Simulation summary

Ag2TiSe3 (No. 44); TPSS; calculated direct band gap: 1.171 eV
ordered BaS0.5Te0.5 (No. 166); DD-r2SCANH; calculated direct band gap: 3.224 eV
Sr2HfSnO6 (No. 12), keeping the Sr2TiSnO6 lattice; r2SCAN; calculated direct band gap: 5.602 eV
Fr3CsBr4I4 (No. 38); SOGGA; calculated direct band gap: 1.544 eV
Tl2Pb2S3 (No. 12), biaxially strained by +2% in the (001) plane; vdW-DF-cx; calculated direct band gap: 0.853 eV
KLaO2 (No. 194); HSE06; calculated direct band gap: 5.307 eV
Xe (P63/mmc); r2SCAN+D3(BJ); calculated direct band gap: 6.941 eV; vs observed: Xe (fcc, Fm-3m): band gap 9.3 eV
CuGePS (No. 160); HISS; calculated direct band gap: 1.180 eV; shear modulus (VRH average): 51.14 GPa; Hill-averaged Young's modulus: 129.1 GPa; C11: 164.8 GPa; C12: 55.81 GPa; C13: 47.15 GPa